Simulation summary

Q: What does optB86b-vdW on r2SCAN geometries give for vacancy-assisted Ag migration in PtAl2 [Fm-3m, cubic] (substituting for Al, as a complex with a vacant Al site) (remark: not checked against measurements; activation energies built on it missed their lab check)?
A: The Em (3D) is 0.88 eV and the maximum saddle-point energy of the dopant-moving jumps, with the lowest dopant–vacancy pair as zero is 0.54 eV.

Q: What does HSE06 on r2SCAN geometries give for a Ga atom (bonded to 4 O; 3.35 Å from the defect) at interstitial H (charge +1; as a hydroxyl; nearest metals Ga at 2.5 Å, Ga at 2.6 Å, Ga at 2.7 Å, Zn at 2.9 Å and Ga at 2.9 Å) in amorphous Ga-Zn oxide (Ga:Zn = 2:1) (remark: such values missed their lab check; a learned potential made the glass; includes a lasting rearrangement of the glass)?
A: The quadrupole interaction constant C_Q of the ⁷¹Ga nucleus is 19.4 MHz.

Task: estimate the rev-vdW-DF2 on r2SCAN+rVV10 geometries result for the reaction Si-O + HCl → Si-Cl + H-O of one molecule with one Si-O bond in Si30B8O72 glass (a borosilicate with cation ratio B:Si = 4:15) (one representative site, d(Si–O) = 1.61 Å, ∠Si–O–Si = 144°, attacked Si bound to 4 O, leaving O to 2 Si) (remark: the same calculation in r2SCAN+rVV10 missed its lab check on reaction energies; the glass is a bond-switching model).
Answer: E(product) − E(empty glass) − E(free molecule) 0.83 eV

Q: What does HSE06-D3(BJ)//r2SCAN+rVV10 with a ωB97M-V cluster correction give for the etch step (*O)SiF3 + H2O(g) → *OH + SiF3(OH)(g) (H2O breaking the last Si-O back bond; once the site has reacted with 1 HF) on (0001) face of alpha-quartz SiO2 bearing 9.7 fluorine atoms per square nanometer (in-plane cell area of 1.44 nm²) (remark: r2SCAN+rVV10 missed its lab check on barriers)?
A: The activation barrier relative to the adsorbed reactants is 1.21 eV, the TS energy relative to isolated reactants is 0.93 eV and the reverse barrier height measured from the adsorbed product state is 1.25 eV.

Q: What does r2SCAN+rVV10 give for a C atom (in a molecule with no bond to the surface; bonded to 2 H and 2 C) of intact adsorbed EtCOOH on (2×1)-reconstructed Si(100) surface with one Si–OH and one Si–H per dimer, all Si–OH on the same side of the row (surface coverage 0.85 nm⁻²) (remark: the surface is metastable, as it has a lower form; at best metastable, as a reacted form is lower)?
A: The shortest C-H bond distance is 1.09 Å, the C-H bond length (max) is 1.10 Å, the shortest C–C bond length is 1.50 Å, the maximum C–C bond length is 1.52 Å and the vertical position with respect to the top non-H surface atom prior to adsorption is 2.3 Å.

Task: estimate the rev-vdW-DF2 result for the RuH2(PF3)4* → RuH(PF3)4* + H* elementary reaction on Al-terminated RuAl ((100) facet) with an H precoverage of 13.6 per nm² (A = 1.61 nm²) (remark: this method missed its lab check on clean surfaces' barriers; any barrier to entering the layer is left out; only an estimate, as no saddle converged).
Answer: ETS − E(gas-phase reactant) -1.37 eV

Q: What does r2SCAN+rVV10 give for the reaction Ga-O + H2 → Ga-H + H-O of one molecule with one Ga-O bond in amorphous Ga2O3 (at one 1.92 Å bond picked as typical, with the attacked Ga bonded to 5 O, and the leaving O to 3 Ga at angles of 113° and 115° to the bond, with the molecule beside it, before it reacts) (remark: a learned potential made the glass)?
A: The QTAIM charge of the attacked Ga center is 1.97 e, the net atomic charge of the leaving O from Bader analysis is -1.30 e, the Bader charge on the attacking H atom of the molecule is -0.04 e and the atoms-in-molecules (AIM) net charge of the transferred hydrogen is 0.02 e.

Q: What does HISS give for O vacancy with 2 added H atoms near the amorphous Hf0.5Zr0.5O2/amorphous SiO2 interface (distance from interface 1 into the amorphous Hf0.5Zr0.5O2: 1.2 Å) (remark: one site in one model; the passivant doesn't stay bonded at the defect; a nearby site is lower; a lower state of another sort isn't counted; its depth differs with its charge; the same calculation in HSE06 missed its lab check)?
A: The (+4/+2) charge transition level above the VBM of amorphous Hf0.5Zr0.5O2 is 3.08 eV.